Simulation summary

## orthorhombic Be1 Sb2 Sr4 Te2 [No. 49]
r2SCAN+rVV10 results
E_form: -1.40 eV per atom

## Pt3Au3Zn2Al4 [P-3m1]
revTPSS results
atomic volume: 14.9 Å³ per atom

## cubic Fe4 Ge13 Sm3 [No. 223], NSP calculation
DFT-r2SCAN results
atomic volume: 17.1 Å³ per atom

## Nb3Co2Au3 [P4/mmm]
DFT-r2SCAN results
shear modulus G: 44 GPa
modulus of elasticity in tension: 121 GPa

## rhombohedral Ba2BiTaO6
r2SCAN+rVV10 results
E_form: -2.84 eV per atom

## (101) orthorhombic Er1 Rh3 Si2 surface [No. 74], same orientation, cut at a different position
DFT-r2SCAN results
surface energy: 1.92 J/m²

## HgBeTe2 [I-42d]
r2SCAN+rVV10 results
density: 6.97 g/cm^3
ΔE vs. competing phases: 13 meV atom⁻¹
E_coh: 2.71 eV per atom

## HgSe [C2/c]
DFT-PBEsol results
net magnetic moment μ: 0.00 μ_B/atom

## (10-14) trigonal tantalum hemicarbide surface [No. 156]
DFT-r2SCAN results
surface energy: 2.92 J/m²

## (112) tetragonal Fe1 Pd7 surface [No. 139]
DFT-r2SCAN results
work function: 4.78 eV

## orthorhombic La5 Sc1 [No. 63]
DFT (LDA) results
bulk modulus: 32 GPa

## hexagonal Ge1 Nb4 Se8 [No. 186]
r2SCAN+rVV10 results
atomic volume: 23.5 Å³ per atom

## trigonal B6 Nb1 Ta2 [No. 164]
DFT-r2SCAN results
bulk modulus: 288 GPa

## monoclinic Al1 La2 O6 Sc1 [No. 14]
DFT-r2SCAN results
density: 6.12 g/cm^3
ΔE vs. competing phases: 17 meV atom⁻¹
E_coh: 6.96 eV per atom

## rhombohedral F31 K33 O1 [No. 160]
r2SCAN+rVV10 results
shear modulus G: 14 GPa
modulus of elasticity in tension: 38 GPa

## hexagonal uranium trialuminide [No. 194]
DFT-r2SCAN results
largest atom-resolved magnetic moment: 2.38 μB
net magnetization: 0.00 T
absolute DOS spin polarization at E_F: 0.00 %
energy of the lowest non-ferromagnetic order relative to the ferromagnetic state: -123 meV per magnetic atom

## orthorhombic C1 Ga1 Hf3 [No. 63]
DFT-r2SCAN results
bulk modulus: 157 GPa

## Ti4TaN4 [I4/m], face: (0 0 1)
DFT-r2SCAN results
contribution of {001} to the surface area of the equilibrium crystal shape (ECS): 35 %

## (101) tetragonal Al1 H1 N4 Th1 Y2 surface [No. 140]
DFT-r2SCAN results
surface energy: 1.59 J/m²

## tetragonal I1 Mg2 Sb1 [No. 122]
r2SCAN+rVV10 results
E_form: -0.62 eV per atom

## trigonal Al1 Ca1 Ga1 N4 Si1 [No. 144]
DFT-HSE06 results
calculated min. direct gap: 4.28 eV

## rhombohedral Al2 Ni1 O6 Ti1 [No. 146]
r2SCAN+U results
bulk modulus: 232 GPa

## MnCu2P2 [P-3m1], (01-13) surface
DFT-r2SCAN results
surface energy: 0.73 J/m²

## monoclinic Os2 P2 Yb1 [No. 11]
DFT-r2SCAN results
density: 11.23 g/cm^3
ΔE vs. competing phases: 92 meV atom⁻¹
E_coh: 5.71 eV per atom
DOS at E_F: 0.70 per eV per atom